Simulation summary

- tetragonal Ag4 Ge1 Pd4 (space group I4/mmm, #139): r2SCAN meta-GGA lattice constant a 8.214 Å, lattice constant c 4.251 Å, density 10.76 g/cm³, mean distance to the nearest neighbour 2.691 Å
- tetragonal O5 Ru1 W1 (space group I4mm, #107): DFT (PBEsol) lattice constant a 5.212 Å, lattice constant c 8.657 Å, density 5.153 g/cm³, mean distance to the nearest neighbour 1.846 Å
- rhombohedral Ba1 C1 O3 (space group R3m, #160), -1% biaxial strain in the (0001) plane: HSE06 hybrid DFT lattice constant a 5.282 Å, lattice constant c 9.437 Å, density 4.311 g/cm³, mean distance to the nearest neighbour 1.575 Å, shortest distance from Ba to its first shell of neighbours 2.732 Å, longest distance from Ba to its first shell of neighbours 2.856 Å [measured: unstrained Ba1 C1 O3 (Pnma): density 4.3 g/cm³ (288 K)]
- monoclinic H1 Na1 Se1 (space group P2$_{1}$/m, #11): HSE06 hybrid DFT lattice constant a 4.104 Å, lattice constant b 4.716 Å, lattice constant c 6.207 Å, density 2.893 g/cm³, mean distance to the nearest neighbour 1.887 Å, β of the conventional cell 100.2 °